{"compound": "KCaP", "space_group": "P4/nmm, #129", "method": "PET-MAD-S 1.6 (machine-learned potential)", "Hill-averaged shear modulus GH [GPa]": 13.16, "isotropic Young's modulus in the Voigt–Reuss–Hill (VRH) scheme [GPa]": 33.86, "elastic stiffness constant C11 [GPa]": 56.36, "elastic stiffness constant C12 [GPa]": 2.70, "elastic stiffness constant C13 [GPa]": 19.51, "elastic stiffness constant C33 [GPa]": 42.10}
{"compound": "ordered AgCd₀.₅Zn₁.₅Al₀.₅Ga₀.₅S₄", "space_group": "P1, #1", "method": "SevenNet-l3i5 (machine-learned potential)", "Hill-averaged shear modulus GH [GPa]": 21.30, "isotropic Young's modulus in the Voigt–Reuss–Hill (VRH) scheme [GPa]": 57.40, "highest zone-center phonon frequency of the computed cell [cm-1]": 410.9, "Voigt-Reuss-Hill Poisson ratio ν_VRH": 0.347, "vL (polycrystal) [km s⁻¹]": 4.670, "isotropic aggregate VS [km s⁻¹]": 2.258}